First-principles data

| Crystal | Space group | Case | Theory | Remark | Result |
|---|---|---|---|---|---|
| bare amorphous InGaZnO₄ substrate | - | C atom (bonded to 3 H and N; one of 8 alike) of intact adsorbed Ti(NMe2)4, adsorbate coverage of 0.86 per nm² | PBEsol ΔSCF on r2SCAN+rVV10 geometries | not checked against measurements; one small patch, and a learned potential made the glass; at best metastable, as a reacted form is lower | C 1s core-level shift referenced to C with 3 H neighbours and one N neighbour in Ti(NMe2)4 vapour, averaged over 8 such atoms 0.25 eV |
| Nb | No. 229 | Ag in an interstitial position | RPBE on r2SCAN geometries | not checked against measurements | E_sol(Ag) vs. bulk Ag 4.21 eV |
| the reaction AlCl3* + CuI* → AlCl3I* + Cu* on Al/Cu-terminated θ-CuAl2(101) | - | - | rev-vdW-DF2 | this method puts whole depositions too far uphill | ΔrE for separately adsorbed species 0.57 eV |
| perovskite BaTiO3 with 6 Nd for Ba and 6 Al for Ti in 8 formula units | - | one quasi-random cell, stress-free, space group Ama2 | r2SCAN+rVV10 | not checked against measurements; 4f levels left out | O weight at the valence band maximum (VBM) 0.96; Ti weight at the conduction band minimum (CBM) 0.84; O weight at the conduction band minimum (CBM) 0.14 |
| Si vacancy with added H near the interface of SiO2 on Si0.75Ge0.25(001) strained to Si | - | z = 3.5 Å into Si₀.₇₅Ge₀.₂₅, with z = 0 at interface 1 | r2SCAN meta-GGA | one site in one model; a nearby site is lower; a lower state of another sort isn't counted; includes a wider rearrangement of the stack; the defect moves or rebonds away from this site; not checked against measurements | energy released on binding a free H atom, with the defect in charge state 0 both before and after 3.50 eV; energy released on binding a free H atom, with the defect in charge state -1 both before and after 3.57 eV; H BE w.r.t. isolated atom (Fermi level at Si₀.₇₅Ge₀.₂₅ VB maximum, positive = bound) 3.50 eV; Eb vs. free H atom (EF = Ev + Eg/2 in Si₀.₇₅Ge₀.₂₅, > 0 if bound) 3.57 eV |
| Si3Ge (P-4m2) with Pb on 4.17% of the Si sites (1.5×10²¹ cm⁻³) | - | ordered alloy, periodic array of neutral dopants, site beside 2 Si and 2 Ge, at the undoped r2SCAN lattice, site symmetry mm2, no spin-orbit coupling | HSE06 on r2SCAN geometries | not checked against measurements; another form is close in energy, and other methods may prefer it | free-carrier-to-dopant ratio n_free/N_dop (carriers in host bands) 0.00; calculated bandgap from the top of the filled bands to the bottom of the empty bands in the doped cell, on the sampled k-mesh 0.778 eV |
| phosphorus-doped oxide (PSG) with 1 P per 8 Si (Si₃₂P₄O₇₄ cell) | - | reaction P-O + CH3OH → P-OCH3 + H-O of one molecule with one P-O bond, local environment of one typical 1.56 Å bond: 4 O around the attacked P, 1 P and 1 Si around the departing O, with a 124° bond angle at the latter | rev-vdW-DF2 on r2SCAN+rVV10 geometries | the same calculation in r2SCAN+rVV10 missed its lab check on reaction energies; the glass is a bond-switching model; the search may have missed a lower form | reaction energy ΔE referenced to the isolated molecule and the bare glass, negative if favorable 1.20 eV |
| amorphous Al₂O₃ with 7.2 OH groups/nm² | - | surface O atom (bonded to H and 2 Al; donating an H bond to O; 2.5 Å below the adsorbate-free surface's top heavy atom) beside the adsorbed product of the step O-H* + Si2Cl6 → O-Si(SiCl3)Cl2* + HCl (SiCl3 = trichlorosilyl), adsorbate coverage of 0.90 per nm² | PBEsol ΔSCF on r2SCAN+rVV10 geometries | its lab check passed, but had no case like this; one small patch, and a learned potential made the glass; the surface is metastable, as it has a lower form; the product may have lower forms | BE(O 1s) relative to E_vac of the surface prior to adsorption (single-line experimental calibration) 537.55 eV; O 1s binding energy shift relative to the substrate peak 1.51 eV |
| isolated-molecule (gas-phase) reaction Al(CH₃CH(CH₃)O)(CH₃)F + HF → Al(CH₃CH(CH₃)O)F₂ + CH₄ | - | - | transition-state theory with Eckart tunneling on PW6B95-D3(BJ)//ωB97X-D3(BJ) | the same calculation in ωB97M-V missed its lab check on rates; overstated, as the saddle lies below the reactants | log10(k∞/cm³ molecule⁻¹ s⁻¹) at 100 °C -11.6; log10(k∞/cm³ molecule⁻¹ s⁻¹) at 200 °C -11.9; log10(k∞/cm³ molecule⁻¹ s⁻¹) at 300 °C -12.1; log10(k∞/cm³ molecule⁻¹ s⁻¹) at 400 °C -12.2 |
| saddle point for the gas-phase Si(CH₃)(OH)₃ + H₂O → Si(OH)₄ + CH₄ protonolysis reaction | - | along the singlet reaction coordinate | ωB97X-D3(BJ) | - | length of the breaking Si–C bond 2.13 Å; bond order (Mayer) of the Si–C bond undergoing cleavage 0.62; length of the breaking H–O bond 1.27 Å; bond order (Mayer) of the H–O bond undergoing cleavage 0.38; r(Si–O) for the bond being formed 1.88 Å; Mayer bond order between the bond-forming Si and O atoms 0.75 |
| H elimination from adsorbed Ru(dmpd)2, Ru(dmpd)2* → Ru(CH₃C(CH)CHC(CH₂)CH₃)(dmpd)* + H*, on Ru(0001) at a CO precoverage of 7.5 nm⁻² | - | 1.59 nm² cell, dmpd: 2,4-dimethylpentadienyl | harmonic transition-state theory on RPBE//rev-vdW-DF2 | may be too fast, as any rise to the separated fragments isn't counted; the reactant is unbound in this method, so this means little | log₁₀ of the forward rate constant kf (s⁻¹) at 200 °C 3.7; log₁₀ of the forward rate constant kf (s⁻¹) at 300 °C 5.3; log₁₀ of the forward rate constant kf (s⁻¹) at 400 °C 6.4 |
| rutile-structured TiO₂ with P-for-Ti substitutions and Ti vacancies (4 and 1, respectively, per 12 f.u.) | - | lowest-energy configuration in the search, zero-stress geometry, symmetry C2, a ≤ b along the parent rutile axes | r2SCAN+rVV10 | this method missed its lab check; the rutile cell is partly reconstructed; undoped rutile TiO2 comes out much too soft | polar soft-mode frequency ωSM along a 200 cm⁻¹; soft TO mode frequency for E ∥ b 312 cm⁻¹; frequency of the soft mode polarized along c 203 cm⁻¹; soft-mode fraction of the ionic dielectric tensor component ε_ion,aa 0.15; soft-mode fraction of the ionic dielectric tensor component ε_ion,bb 0.24; proportion of the ionic dielectric response along c arising from the soft phonon 0.14 |